* hexagonal Ru (elemental ruthenium) [P6₃/mmc, #194], Ti substituting for Ru at the I2 intrinsic stacking fault on (0001): RPBE on r2SCAN geometries (remark: not checked against measurements) segregation energy at the site closest to the fault plane (negative = bound) -0.236 eV
* cubic Cu (copper) [Fm3̄m, #225], Se replacing Cu at the peak of the γ-surface path for a 1/2[11̄0] displacement on (110): r2SCAN (remark: not checked against measurements) segregation energy at the site closest to the fault plane (negative = bound) -0.552 eV
* cubic SiC (carborundum) [F4̄3m, #216], Al substituting for Si at the (110) antiphase boundary, laterally displaced from the ideal structure, net charge -1 e (e > 0): HSE06 on r2SCAN geometries (remark: not checked against measurements; the reference site may not be converged) segregation energy at the site closest to the fault plane (negative = bound) 0.591 eV, minimum segregation energy among sites near the fault, negative if attractive -0.050 eV
* Mg in place of one Co atom 0.9 Å below the Co/Si-terminated CoSi(100) surface, Mg relaxes off the site: BEEF-vdW on rescaled rev-vdW-DF2 geometries (remark: the same calculation in rev-vdW-DF2 missed its lab check on pure metals) segregation energy relative to the equivalent site 4.3 Å below the surface (negative if this site is favored) -1.52 eV